Calculated properties

| crystal | symmetry | theory | magnetic moment [μB per atom] |
|---|---|---|---|
| Zr2IrAu2Zn | Amm2 | LDA | 0.00 |
| AgPd$_2$Se | Cmcm, orthorhombic | r2SCAN | 0.00 |
| CaPd6Ag | P4/mmm | BEEF-vdW | 0.00 |
| PdBa | Cmcm, orthorhombic | r2SCAN | 0.00 |
| CuY$_6$Lu$_5$O$_{18}$ | Cm, monoclinic | r2SCAN | 0.00 |
| Lu$_2$S$_3$ | R-3m, rhombohedral | r²SCAN+D4 | 0.00 |
| pyrochlore Ca$_2$Sb$_2$O$_7$ | - | r2SCAN | 0.00 |
| AuCu$_3$Cs$_4$Si$_4$S$_{12}$ | C2, monoclinic | r²SCAN+rVV10 | 0.00 |
| FeWAs$_4$ | P2$_1$/c, monoclinic | LDA | 0.00 |
| Cd$_3$SiO$_5$ | R3m, rhombohedral | r2SCAN | 0.00 |
| BaCuGe | Pnma | r2SCAN | 0.00 |
| Sr$_3$C$_{14}$O$_3$ | P2$_1$, monoclinic | r²SCAN+rVV10 | 0.00 |